Simulation summary

Compound  Symmetry  Functional  Onset of direct absorption at 1 per μm [eV]  Calculated onset above band gap [eV]  Onset of direct absorption at 10 per μm [eV]  Direct absorption at 589 nm [per μm]  Efficiency of an ideal solar cell 0.5 μm thick by direct absorption [%]
Sr4EuCl10  I4/mmm  r²SCAN+rVV10 shifted to the HSE06 gap  4.05  0.19  8.83  0.00  0.0
monoclinic Cs3CeY2Se6  C2/m, no. 12  r²SCAN+rVV10 shifted to the HSE06 gap  3.29  0.58  5.06  0.00  1.3
monoclinic CsCu3Zn2V2O10Cl  C2, no. 5  r²SCAN shifted to the HSE06 gap  3.37  0.17  3.40  0.00  1.7
triclinic KLiBi2F8  P-1, no. 2  r²SCAN shifted to the HSE06 gap  6.65  1.22  6.92  0.00  0.0
monoclinic K2BaI4  C2/m, no. 12  r²SCAN+rVV10 shifted to the HSE06 gap  4.82  0.32  5.42  0.00  0.0
monoclinic CaNpCl6  C2/m, no. 12  r²SCAN+rVV10 shifted to the HSE06 gap  4.53  0.96  4.63  0.00  0.3
monoclinic CsCmW2O8  C2/c, no. 15  r²SCAN shifted to the HSE06 gap  5.06  0.02  5.32  0.00  0.0
monoclinic Sr2CdO2Cl2  C2/m, no. 12  r²SCAN shifted to the HSE06 gap  5.08  0.33  5.86  0.00  0.0